{"formula": "Si (silicon)", "case": "C–H defect pair (C_i–H_i), charge 0, spin 1/2, about C1 symmetry, nucleus: C with 1 H at 1.10 Å and 3 Si at 1.84 to 1.91 Å, part of the defect, 1.84 Å from the atom with the most spin", "xc": "r²SCAN on HSE06 geometries", "remark": "rough, as it's sensitive to the k-mesh; in a test radical the isotropic part was over 25% off the all-electron value", "A_iso(¹³C) [MHz]": 11.3, "¹³C anisotropic hyperfine parameter b (A∥ = a + 2b) [MHz]": 2.10}
{"formula": "anatase (TiO2)_8 containing 1 substitutional C at Ti positions", "case": "stress-free, space group P1, the ideal anatase cell's axes a ≤ b, single domain at 0 K and fixed strain", "xc": "DFT (LDA)", "remark": "the same calculation in r2SCAN+rVV10 missed its lab check; the cell is polar, so this may be a frozen ferroelectric's response", "secant permittivity along b between ±1 MV/cm": 37.7, "induced polarisation along the b axis at 1 MV/cm, in the stiffer sense [μC/cm2]": 3.15, "stored energy density U under an electric field of 1 MV/cm in the less polarizable sense along b [J/cm³]": 1.55, "b-axis polarization induced by a 1 MV/cm field of the softer polarity [μC/cm2]": 3.34, "b-axis energy storage density (ESD) at 1 MV/cm in the softer sense [J/cm³]": 1.67}
{"formula": "dried a-SiO2 slab with a free OH coverage of 1.4 nm⁻² and strained Si exposed at the surface", "case": "C atom (in CH3AlCl; bonded to 3 H and Al) of reacted AlMe2Cl (split into CH3AlCl (on O) and CH3 (on Si)), coverage 0.69 per nm²", "xc": "HSE06 ΔSCF on r²SCAN+rVV10 geometries", "remark": "not checked against measurements; one small patch, and a learned potential made the glass; the surface is metastable, as it has a lower form; other products may be lower", "C 1s binding energy shift relative to C bonded to 3 H and Al in gas-phase AlMe2Cl [eV]": 0.14}
{"formula": "amorphous InGaZnO4", "case": "O atom (bonded to 1 In and 2 Ga; 3.48 Å from the defect) at an O vacancy (charge +2; the missing O was bonded to 3 In and 1 Zn; nearest metals Zn at 1.7 Å, In at 2.2 Å, In at 2.3 Å, Ga at 3.1 Å and Ga at 3.3 Å)", "xc": "DFT-r2SCAN", "remark": "not checked against measurements; a learned potential made the glass; includes a lasting rearrangement of the glass; without the cell's charged background, about 0.2 eV higher per unit of positive charge; with the core hole its sign may differ", "initial-state O 1s core-level binding energy shift relative to the O average in the defect-free film [eV]": 0.01, "O 1s binding energy shift without final-state effects, relative to the same atom in the absence of the defect [eV]": -0.16}
{"formula": "substrate-free HfO2 film 5 cation layers thick, cut parallel to the (101) plane of the tetragonal P42/nmc crystal", "case": "indexed on a 3.6 × 3.6 × 5.2 Å cell, with 1 × (O replaced by 2 F) on each face per 45 Å² cell", "xc": "one-shot HSE06 on r²SCAN+rVV10 orbitals and geometries", "remark": "not checked against measurements; it may have no barrier to the lower form; only metastable; the k-mesh can miss a band edge", "EA (bulk band edge, mean of both faces) [eV]": 2.80}
{"formula": "the gas-phase reaction Zn(guan)2 → Zn(guan) + guan", "case": "guan: N,N'-diisopropyl-2-dimethylamidoguanidinato", "xc": "a collision-limit estimate on r²SCAN-D4//PBE0-D3(BJ)", "remark": "not checked against measurements", "log10(k∞,max/s⁻¹) at 200 °C": -17.5, "log10(k∞,max/s⁻¹) at 300 °C": -10.6, "log10(k∞,max/s⁻¹) at 400 °C": -5.8}
{"formula": "the reaction C2H5* + O* → C2H4* + OH* on Mo(321)", "xc": "r²SCAN+rVV10//rev-vdW-DF2", "remark": "the same calculation in rev-vdW-DF2 missed its lab check", "E_a relative to separately adsorbed reactants [eV]": 1.50}
{"formula": "gas-phase reaction AlEt2Cl → AlHEtCl + C2H4", "xc": "ωB97M(2)//PBE0-D3(BJ)", "remark": "not checked against measurements", "ΔH_298K for the reaction [kJ/mol]": 124.8}
{"formula": "aqueous [Ge(H3SiO4)(OH)3] complex", "case": "tetrahedral, singlet, ligand bound by 1 O, protonated at O ×3; ligand, in any protonation state: silicate", "xc": "B3LYP-D4/C-PCM with no outer waters", "internuclear distance between the most positively charged H and the O bonded to it [Å]": 0.969, "ZPE [kJ/mol]": 229.6, "coordination number of germanium": 4}
{"formula": "non-crystalline In–Ga–Zn oxide with [In]:[Ga]:[Zn] = 1:2:1", "case": "Ga atom (neighbours O at 1.84, 1.84 and 1.86 Å; H at 1.66 Å; nearest metal In at 3.01 Å; 1.66 Å from the defect) at an O vacancy holding one H (charge +1; as H on metal; the missing O was bonded to 1 In, 1 Ga and 1 Zn; nearest metals Ga at 1.8 Å, In at 2.1 Å, Zn at 2.5 Å, Ga at 2.8 Å and Zn at 3.4 Å)", "xc": "LAK ΔSCF on r²SCAN geometries", "remark": "not checked against measurements; a learned potential made the glass; without the cell's charged background, about 0.2 eV higher per unit of positive charge", "Ga 2p core-level shift (CLS) from the mean Ga binding energy in the pristine film [eV]": 0.04}
{"formula": "wurtzite GaN co-doped with Zn (16.7% of cation sites) and Si (16.7% of cation sites)", "case": "(0001) film at +2% biaxial strain, one quasi-random Ga32Zn8Si8N48 cell", "xc": "r²SCAN+rVV10", "remark": "this method missed its lab check", "optical dielectric constant normal to the c-axis": 5.45, "ε_∞,∥": 5.49}
{"formula": "α-titanium", "sg": "P63/mmc, #194", "case": "Si–vacancy pair (Si_Ti–Vac_Ti), in the lowest form on its migration path", "xc": "RPBE", "local moment of the impurity atom [Bohr magnetons]": 0.0, "defect-induced change in total magnetic moment [Bohr magnetons]": 0.0}
{"formula": "surface reaction Ru(C2H5)* + O* ⟶ Ru(CH3CH)* + OH* on the Ru(0001) slab", "xc": "r²SCAN+rVV10//rev-vdW-DF2", "remark": "the same calculation in rev-vdW-DF2 missed its lab check", "E_a relative to separately adsorbed reactants [eV]": 1.45}
{"formula": "Al (aluminum)", "sg": "Fm-3m, #225", "case": "substitutional-interstitial Mn-N pair (Mn on the Al site), 108-site supercell", "xc": "PBEsol on rescaled r²SCAN geometries", "remark": "not checked against measurements; takes r2SCAN's k-mesh correction, which is too large for this functional; may not be converged with the k-mesh", "maximum binding energy among the configurations examined (attraction positive) [eV]": 0.080}
{"formula": "decomposition of surface-bound CH3CH2CH to surface-bound CH3CH2C and hydrogen adatom on Ir(211)", "xc": "rev-vdW-DF2", "remark": "this method missed its lab check", "activation energy (E_a) relative to the adsorbed reactant state [eV]": 0.31}
{"formula": "LiF(100) facet", "case": "reaction Li* + F* + HBr(g) → Li vacancy + LiBr(g) + HF(g) at a top Li atom (originally bonded to 5 F), 1.18 nm² cell", "xc": "HSE06-D3(BJ)//r²SCAN+rVV10", "remark": "r2SCAN+rVV10 missed its lab check on which materials etch", "net reaction energy per atom removed [eV]": 3.67}